First-principles data

[DFT-r2SCAN] LiGeBS4 [I-4]: average electron effective mass = 1.30 m_e
[r2SCAN+rVV10] ZrAlBr7 [Pc]: average electron effective mass = 9.60 m_e
[DFT-r2SCAN] CsNpAs2O8 [P-3]: average electron effective mass = 6.50 m_e
[DFT-r2SCAN] pyrochlore Hf2Y2O7: average electron effective mass = 0.72 m_e
[r2SCAN+rVV10] K3ScSb2S6 [C2/m]: average electron effective mass = 0.62 m_e
[DFT-r2SCAN] Ca6N3Br2Cl [P-3m1]: average electron effective mass = 0.62 m_e
[r2SCAN+rVV10] C8H7NdO9 [P-1]: average electron effective mass = 3.30 m_e
[r2SCAN+rVV10] CsSb2 [C2/m]: average electron effective mass = 0.21 m_e